First-principles data

With r²SCAN, we obtain for Bi2AuO5 (space group P4/ncc) a modulus of the gold nuclear quadrupole coupling e²Qq/h of 16.7 MHz and an Au NQR frequency ν_NQR (highest line) of 8.36 MHz. Calculations on SrIr₄Si₂ (space group P4₂/mnm, #136) with r²SCAN yield a modulus of the iridium nuclear quadrupole coupling e²Qq/h of 275 MHz and an Ir NQR frequency ν_NQR (highest line) of 138 MHz. Calculations on Ce₂NiIr (space group P2₁/m, #11) with r²SCAN yield a modulus of the iridium nuclear quadrupole coupling e²Qq/h of 530 MHz and an Ir NQR frequency ν_NQR (highest line) of 293 MHz. Calculations on Na2Ag3OsO6 (space group C2/m) with r²SCAN yield a modulus of the osmium nuclear quadrupole coupling e²Qq/h of 600 MHz and an Os NQR frequency ν_NQR (highest line) of 301 MHz.